Calculations on Au₃Pd₇ in C2/m with EAM (force field) (remark: without LO-TO splitting) yield a highest-frequency Γ mode without LO–TO splitting of 186 cm-1.
Calculations on Cu₂Ag₅ in I4/mmm with DFT (PBEsol) (remark: without LO-TO splitting) yield a highest-frequency Γ mode without LO–TO splitting of 220 cm-1.
With DFT (PBEsol), we obtain for VW2CN2 in P-6m2 (remark: without LO-TO splitting) a highest-frequency Γ mode without LO–TO splitting of 728 cm-1.
Calculations on Ga₂V₆C in I4/mmm with SevenNet-l3i5 (machine-learned potential) (remark: doubtful: it relaxed to a cell whose proportions differ from the given one's by over 8%; without LO-TO splitting) yield a highest-frequency Γ mode without LO–TO splitting of 802 cm-1.
With DFT (PBEsol), we obtain for AlMoWTi in F4̄3m (remark: without LO-TO splitting) a highest-frequency Γ mode without LO–TO splitting of 337 cm-1.
With DFT (PBEsol), we obtain for KHBr₂ in P6₃/mmc (remark: without LO-TO splitting) a highest-frequency Γ mode without LO–TO splitting of 1491 cm-1.
Calculations on GaPt₂Fe in I4/mmm with DFT (PBEsol) (remark: without LO-TO splitting) yield a highest-frequency Γ mode without LO–TO splitting of 227 cm-1.
Calculations on Pd₂La₃Si₂N₃ in I4/mmm with DFT (PBEsol) (remark: without LO-TO splitting) yield a highest-frequency Γ mode without LO–TO splitting of 808 cm-1.
With PET-OMat-S (machine-learned potential), we obtain for Cu₂CaSi in R3̄m (remark: without LO-TO splitting) a highest-frequency Γ mode without LO–TO splitting of 338 cm-1.
With SevenNet-l3i5 (machine-learned potential), we obtain for LaRuCo2 in R3m (remark: without LO-TO splitting) a highest-frequency Γ mode without LO–TO splitting of 248 cm-1.
Calculations on InKSbH in R3m with PET-OMat-S+D3(BJ) (machine-learned potential) (remark: without LO-TO splitting) yield a highest-frequency Γ mode without LO–TO splitting of 1399 cm-1.
Calculations on CuPtBa₂ in R3m with DFT (PBEsol) (remark: without LO-TO splitting) yield a highest-frequency Γ mode without LO–TO splitting of 168 cm-1.
Calculations on Sn3Te2S2 in C2/m with PET-OMAD-S (machine-learned potential) (remark: without LO-TO splitting) yield a highest-frequency Γ mode without LO–TO splitting of 240 cm-1.
Calculations on SnPd₈Pt₂ in C2/m with MACE-MPA-0 (machine-learned potential) (remark: without LO-TO splitting) yield a highest-frequency Γ mode without LO–TO splitting of 185 cm-1.
Calculations on Cd₃MgSTe₃ in P3m1 with PET-MAD-S 1.6 (machine-learned potential) (remark: without LO-TO splitting) yield a highest-frequency Γ mode without LO–TO splitting of 284 cm-1.
With PET-OMat-S (machine-learned potential), we obtain for NiVGe in P2₁/m (remark: without LO-TO splitting) a highest-frequency Γ mode without LO–TO splitting of 306 cm-1.
With PET-OMat-S (machine-learned potential), we obtain for MoWSi₂ in P4mm (remark: without LO-TO splitting) a highest-frequency Γ mode without LO–TO splitting of 379 cm-1.
With DFT (PBEsol), we obtain for MoW₂Nb₂Ta in Cmmm (remark: without LO-TO splitting) a highest-frequency Γ mode without LO–TO splitting of 242 cm-1.
Calculations on FeCo2Pt5Ni2 in P4/mmm with SevenNet-l3i5 (machine-learned potential) (remark: without LO-TO splitting) yield a highest-frequency Γ mode without LO–TO splitting of 279 cm-1.
With DFT (PBEsol), we obtain for Mo₄W₃Nb₄ in C2/m (remark: without LO-TO splitting) a highest-frequency Γ mode without LO–TO splitting of 254 cm-1.
Calculations on Zr2CoGa3 in P63/mmc with MACE-MPA-0 (machine-learned potential) (remark: without LO-TO splitting) yield a highest-frequency Γ mode without LO–TO splitting of 250 cm-1.
Calculations on AlNaPo₂ in I4/mcm with PET-MAD-S 1.6+D3(BJ) (machine-learned potential) (remark: without LO-TO splitting) yield a highest-frequency Γ mode without LO–TO splitting of 327 cm-1.
With PET-MAD-S 1.6 (machine-learned potential), we obtain for CdCs₂GeTe₄ in I4̄2m (remark: without LO-TO splitting) a highest-frequency Γ mode without LO–TO splitting of 221 cm-1.
With MACE-MPA-0 (machine-learned potential), we obtain for LuCuO2 in R-3m (remark: without LO-TO splitting) a highest-frequency Γ mode without LO–TO splitting of 624 cm-1.
With DFT (PBEsol), we obtain for RuV₁₁ in Immm (remark: without LO-TO splitting) a highest-frequency Γ mode without LO–TO splitting of 294 cm-1.
With SevenNet-0 (machine-learned potential), we obtain for FeHfGe in I4/mmm (remark: without LO-TO splitting) a highest-frequency Γ mode without LO–TO splitting of 251 cm-1.
With DFT (PBEsol), we obtain for Zn₂Au₂La in I4/mmm (remark: without LO-TO splitting) a highest-frequency Γ mode without LO–TO splitting of 164 cm-1.
With DFT (PBEsol), we obtain for Zn₃Se₂Te in I4̄m2 (remark: without LO-TO splitting) a highest-frequency Γ mode without LO–TO splitting of 218 cm-1.
With DFT (PBEsol), we obtain for In4AlP4Sb in I-4m2 (remark: without LO-TO splitting) a highest-frequency Γ mode without LO–TO splitting of 387 cm-1.
With MEAM (force field), we obtain for NiFeMn₂ in I4̄m2 (remark: without LO-TO splitting) a highest-frequency Γ mode without LO–TO splitting of 238 cm-1.
With MACE-MPA-0 (machine-learned potential), we obtain for GaPt₂Mg₄Si in P6̄m2 (remark: without LO-TO splitting) a highest-frequency Γ mode without LO–TO splitting of 321 cm-1.
With DFT (PBEsol), we obtain for Ta2AuAl in P4mm (remark: without LO-TO splitting) a highest-frequency Γ mode without LO–TO splitting of 289 cm-1.